Formula & Space group & Case & Theory & Remark & Elastic Debye temperature [K] & lab value \\
\hline
copper germanium selenide & Cm & - & DFT (r2SCAN) & - & 214.4 & Cu2GeSe3 (Imm2): Debye temperature = 168 K \\
GaAl₂Sb₃ & P3m1 & - & DFT (PBEsol) & - & 270.5 & - \\
InZrN₂ & P4/mmm & - & DFT (r2SCAN) & - & 473.9 & - \\
Li₂HgSnS₂Se₂ & Fmm2 & - & hybrid DFT (HSE06) & - & 212.9 & - \\
W₂B₃ & Cmcm & in the Cr₂B₃ lattice & DFT (r2SCAN) & - & 752.0 & - \\
ordered Hf₀.₅Zr₀.₂₅Ti₀.₂₅N & Pmmm & - & HSE12s & - & 619.7 & - \\
Rb₂SnBr₂I₂ & I4/mmm & - & DFT (r2SCAN) & - & 120.7 & - \\
PbZrN2 & R-3m & - & DFT (r2SCAN) & - & 439.5 & - \\
VNiSb & P6₃/mmc & - & DFT (r2SCAN) & doubtful & 349.8 & - \\
Ta₆NbMo₅ & Immm & - & DFT (r2SCAN) & - & 264.8 & - \\
TaCoPtAl₅ & Pmm2 & in the TaCoNiAl₅ lattice & DFT (PBEsol) & - & 461.6 & - \\
Ru2Al3Ga & C2 & - & DFT (r2SCAN) & - & 548.4 & - \\